Simulation summary

* an isolated pair of neutral P and Hg atoms, lowest electronic state found, spin-unrestricted: scalar-relativistic r²SCAN net number of unpaired spins at a separation of 0.25 Å 1, net number of unpaired spins at a separation of 0.3 Å 1, net number of unpaired spins at a separation of 0.35 Å 1, net number of unpaired spins at a separation of 0.4 Å 1, net number of unpaired spins at a separation of 0.45 Å 1, net number of unpaired spins at a separation of 0.5 Å 1
* Mo/o-Hf0.5Zr0.5O2/Mo stack in short circuit ((001)-oriented Pca2_1 film, (110)-oriented metal), 8 cation planes thick, ordered alloy, bcc Mo strained to fit the film, abrupt single-domain model, polarization counted from cubic fluorite, with Y in place of all the outermost cations and 1/2 O removed for each outermost cation at its top interface, at the bottom electrode: PBEsol with a finer k-mesh on r²SCAN+rVV10 geometries (remark: the same calculation in r2SCAN+rVV10 missed its lab check; includes any change in the interface's bonding) ΔΦB for electrons (P away from electrode − P toward electrode) 0.14 eV
* gaseous Rh(C2H4), name: (ethylene)rhodium: r²SCAN-D4//ωB97X-D3(BJ) (remark: not checked against measurements) vertical ionisation energy (VIE) 7.21 eV, AIE 7.17 eV, VEA 0.61 eV, adiabatic electron affinity EA_ad 0.66 eV, vertical detachment energy (VDE) of the anion 0.64 eV
* H interstitial in amorphous In-Zn-O (In:Zn = 1:3), defect charge 0, H lying 2.18 Å from the closest O and bound to Zn at 1.74 and 1.85 Å and to In at 2.13 Å: DFT (r2SCAN) (remark: a learned potential made the glass) Bader charge of H -0.24 e
* gas-phase dissociative ionization e⁻ + SnMe3(OAc) → SnMe2(OAc)⁺ + CH3 + 2 e⁻: B2GP-PLYP-D3(BJ)//ωB97X-D3(BJ) (remark: not checked against measurements) thermochemical threshold Eth(0 K) 8.77 eV
* gaseous InHFCl, name: chlorofluorohydridoindium: ωB97M-V without VV10//ωB97X-D3(BJ) (remark: not checked against measurements) average static electronic dipole polarizability 7.14 Å³
* diamond cubic Si (Fd-3m, cubic), substitutional Mn dopant (Mn_Si), net spin moment: 4 μB for charge -1, 5 μB for charge -2: HSE06 + one-dimensional multiphonon theory (remark: such values missed their lab check badly, and real capture can be far faster) direct nonradiative multiphonon electron capture cross section at room temperature, initial charge state -1 1.3e-17 cm², direct nonradiative multiphonon electron capture cross section at T = 150 K, initial charge state -1 5.4e-18 cm², direct nonradiative multiphonon electron capture cross section at T = 450 K, initial charge state -1 1.8e-17 cm², electron capture coefficient Cn at room temperature by direct multiphonon capture, initial charge state -1 2.8e-10 cm³/s, local Arrhenius activation energy of the electron-capture cross-section σn at about 300 K, trap charge -1 before capture 0.02 eV
* α-cristobalite SiO2(101) slab with single (Q3) silanols at a coverage of 4.9 nm⁻², C atom (in C6H16MoN3; bonded to 3 H and C; one of 3 alike) of the adsorbed product of the step O-Mo(NtBu)2(NMe2)* → O-Mo(NtBu)(NMe2)(NH)* + Me2C=CH2 (earlier: Mo(NtBu)2(NMe2)2 binds at O-H and loses NMe2 as HNMe2), coverage = 0.61/nm2: HSE06 ΔSCF on r²SCAN+rVV10 geometries (remark: not checked against measurements; the product may have lower forms) core-level C 1s binding-energy shift (relative to C bonded to 3 H and C in gaseous Mo(NtBu)2(NMe2)2) 0.45 eV
* dissociative ionization of gaseous FeF2(CO)2 into FeF(CO)2 + F⁺ + 2 e⁻ by electron impact: r²SCAN-D4//ωB97X-D3(BJ) (remark: not checked against measurements; a ground state's spin is unsure) thermochemical threshold Eth(0 K) 21.71 eV
* amorphous In-Ga-Zn-O (In:Ga:Zn = 2:1:3), O atom (bonded to 3 In and 2 Zn; 2.63 Å from the defect) at interstitial H (charge -1; as H on metal; nearest metals Zn at 1.6 Å, Zn at 1.7 Å, In at 2.9 Å, In at 3.1 Å and Zn at 3.3 Å): HSE06 on r²SCAN geometries (remark: such values missed their lab check; a learned potential made the glass; usually not the lowest form at this charge) ¹⁷O quadrupolar coupling constant C_Q -1.07 MHz
* orthorhombic LaPtSi2 (Cmcm, orthorhombic), after r2SCAN structural relaxation, unit cell with c < a < b: r²SCAN + Boltzmann transport with a constant mean free path (remark: not checked against measurements) transverse orbital magnetoresistance Δρ/ρ at Bλ = 100 T nm (averaged over three axes) 2.1 %, transverse orbital magnetoresistance Δρ/ρ at Bλ = 1000 T nm (averaged over three axes) 44 %, three-axis-averaged longitudinal orbital magnetoresistance at Bλ = 100 T·nm 0.82 %, three-axis-averaged longitudinal orbital magnetoresistance at Bλ = 1000 T·nm 14 %
* gas-phase silylation Mo((CH3)3CN)2(N(CH3)2)2 + SiH4 → Mo((CH3)3CN)2(N(CH3)2)(SiH3) + HN(CH3)2: r²SCAN-D4//ωB97X-D3(BJ) (remark: not checked against measurements) ΔrH(298 K) 35.7 kJ/mol
* clean monoclinic ZrO2(-111) surface, C atom (bonded to 3 H and C) of intact adsorbed acetic acid, coverage = 0.75/nm2: r²SCAN on r²SCAN+rVV10 geometries (remark: at best metastable, as a reacted form is lower) ground-state Bader charge of C -0.05 e, net Bader charge of the core-ionized carbon atom, core-hole charge included -1.12 e, increase in the adsorbate's Bader electron population with the core hole (an overestimate of the charge transfer) 0.22
* reduced-density amorphous InGaZnO4 (ρ = 5.24 g cm⁻³), O atom (neighbours Zn at 1.89 Å (which has 4 O), In at 2.02 Å (5 O), In at 2.09 Å (5 O)), pristine, quenched model 3, 1 eV broadening, energies calibrated against the measured ZnO peak: r²SCAN with a full core hole (remark: such values missed their lab check; a learned potential made the glass) E_onset (O K-edge, σ = 0.25 Mb) 531.20 eV, E_centroid (O K-edge XAS, 528–548 eV) 538.46 eV, photon energy of the 1st of 4 absorption maxima at the oxygen K edge 533.0 eV, position of the 2nd of 4 oxygen K-edge absorption peaks 537.5 eV, O K-edge XANES peak position (peak 3 of 4) 542.3 eV, photon energy of the 4th of 4 absorption maxima at the oxygen K edge 547.0 eV
* monoclinic HfO2, Mo in an interstitial position (Mo_i), charge +3, spin 1/2, about C1 symmetry, nucleus: Hf with 7 O at 2.04 to 2.25 Å, 3.87 Å from the atom with the most spin: PBEsol on HSE06 geometries (remark: hardly checked against measurements for such a metal; the isotropic part lacks core polarization) isotropic component of the ¹⁷⁷Hf hyperfine tensor 10.4 MHz, axial part (A∥ − A_iso)/2 of the ¹⁷⁷Hf hyperfine tensor 0.87 MHz
* (10-14) MgCl2, reaction Mg(CH3)* + Cl* + CH4(g) → Mg(CH3)2* + HCl(g) at a top Mg atom (originally bonded to 5 Cl), 1.56 nm² supercell: HSE06-D3(BJ)//r²SCAN+rVV10 (remark: not checked against measurements) reaction energy for uptake of the ligand 2.86 eV
* amorphous Al2O3 surface with an OH density of 7.2 nm⁻², reaction [C6H4N3]* + MoCl5 → Cl* + [C6H4N3]MoCl4 at a full inhibitor layer of benzotriazole (bound by benzotriazole + OH* → C6H4N3* + H2O; 3.6 per nm²), less one molecule per cell,, surface cell area 1.11 nm²: rev-vdW-DF2//r²SCAN+rVV10 (remark: not checked against measurements; from a constrained structure, not a true saddle; one patch of a glass that a learned potential made; the slab has a lower form; the true top may be higher) transition-state level, with the zero of energy at the separated reactants 0.17 eV, activation barrier from the adsorbed state 1.52 eV
* amorphous In-Ga-Zn-O (In:Ga:Zn = 3:2:1), O atom (bonded to 2 In, 1 Ga and 1 Zn; 3.53 Å from the defect) at an O vacancy holding one H (charge -1; as H on metal; the missing O was bonded to 2 In and 2 Ga; nearest metals Ga at 2.0 Å, In at 2.1 Å, In at 2.2 Å, Ga at 2.2 Å and In at 3.5 Å): DFT (r2SCAN) (remark: not checked against measurements; a learned potential made the glass; metals trap two of the electrons, and in HSE06 such forms are almost never as stable as charge +1; without the cell's charged background, about 0.2 eV higher per unit of positive charge; with the core hole its sign may differ) initial-state contribution to the O 1s binding energy shift from the average over O atoms in the defect-free film -0.34 eV, initial-state O 1s core-level binding energy shift relative to the same atom in the defect-free structure -0.06 eV
* zircon-type HfSiO4, vacant Hf site (Va_Hf), energetically preferred configuration in each charge state: hybrid DFT (HSE06) (remark: not checked against measurements) change in defect formation energy at -1.5% volumetric strain under hydrostatic deformation, charge state 0 52 meV, change in defect formation energy at +1.5% volumetric strain under hydrostatic deformation, charge state 0 -118 meV, change in defect formation energy at -2% biaxial strain in the (001) plane for charge state 0 -165 meV, change in defect formation energy at +2% biaxial strain in the (001) plane for charge state 0 -233 meV, change in defect formation energy at -1% strain under uniaxial stress along [100] for charge state 0, most favorable orientation -17 meV, change in defect formation energy at +1% strain under uniaxial stress along [100] for charge state 0, most favorable orientation -31 meV
* h-BN, Pt in an interstitial position (Pt_i): r²SCAN+rVV10 with HSE06 band edges (remark: a lower state may be missing; spin-orbit coupling matters here, and is left out; less sure for a partly filled d or f shell; the host's gap may be too narrow) trap level Et − Ev (+1/0) 1.28 eV, trap depth Ec − Et (+1/0) 4.23 eV, trap level Et − Ev (0/-2) 4.39 eV, trap depth Ec − Et (0/-2) 1.13 eV
* amorphous Ta2O5 surface with an OH density of 4.7 nm⁻², bis(ethylcyclopentadienyl)ruthenium adsorbed on a full inhibitor layer of butanethiol (bound by BuSH + OH* → C4H9S* + H2O; 3.1 per nm²), less one molecule per cell,, surface cell area 1.27 nm², p = 10 Pa: transition-state theory on ωB97M-V//r²SCAN+rVV10 (remark: not checked against measurements; one patch of a glass that a learned potential made; the slab has a lower form; with estimated vibrations) log10 θeq of the intact molecule at 250 °C, neglecting reactions -0.4
* reaction Ti(CH3)Cl3(g) + 4 SiH2I2(g) → TiSi2(s) + 3/2 SiCl2(g) + 1/2 SiI2(g) + CH4(g) + 7 HI(g): rev-vdW-DF2 (remark: this method missed its lab check, putting depositions too far uphill) ZPE-uncorrected reaction energy (electronic energies only) 5.85 eV, reaction Gibbs energy at 200 °C with all gaseous species at partial pressures of 1 bar 2.65 eV, reaction Gibbs energy at 300 °C with all gaseous species at partial pressures of 1 bar 2.05 eV, reaction Gibbs energy at 400 °C with all gaseous species at partial pressures of 1 bar 1.45 eV
* gaseous AlMe(NH2)2, name: diamido(methyl)aluminium: binary-encounter-Bethe (BEB) theory on Hartree-Fock orbitals with an ωB97M-V threshold (remark: not checked against measurements) total cross section for ionization by electron impact at 10 eV 0.104 Å², total cross section for ionization by electron impact at 12 eV 0.570 Å², total cross section for ionization by electron impact at 15 eV 1.68 Å², total cross section for ionization by electron impact at 20 eV 4.16 Å², total cross section for ionization by electron impact at 30 eV 7.65 Å², total cross section for ionization by electron impact at 50 eV 10.5 Å²
* α-GaN, vacant Ga site (Va_Ga), net spin moment: 3 μB for charge 0, 2 μB for charge -1: DFT (r2SCAN) (remark: the spin is unsure; the carrier changes its orbital on the way; such barriers missed their lab check, and real ones can be far lower) activation barrier for capture of an electron at charge 0, Marcus model 0.70 eV, classical barrier for hole capture at charge state -1 (configuration-coordinate diagram) 0.32 eV, Marcus hole-capture barrier, q = -1 0.27 eV